Calculated properties

Crystal & System & Functional & Remark & Initial-state contribution to the Zn 1s binding energy shift from the average over Zn atoms in the defect-free film [eV] & Initial-state contribution to the Zn 1s binding energy shift, referenced to the same atom with no defect present [eV] \\
\hline
amorphous-phase InGaZnO₄ & Zn atom (with a share of the trapped electrons; neighbours O at 1.92, 1.96 and 2.01 Å; nearest metal In at 2.63 Å; 2.15 Å from the defect) at an O vacancy holding one H (charge -1; as H on metal; the missing O was bonded to 2 In and 1 Zn; nearest metals In at 1.9 Å, Zn at 2.2 Å, In at 2.2 Å, Ga at 3.3 Å and Ga at 3.6 Å) & DFT (r2SCAN) & not checked against measurements; a learned potential made the glass; it may ionize in a larger cell; metals trap two of the electrons, and in HSE06 such forms are almost never as stable as charge +1; includes a lasting rearrangement of the glass; without the cell's charged background, about 0.2 eV higher per unit of positive charge; with the core hole its sign may differ & 0.09 & 0.51 \\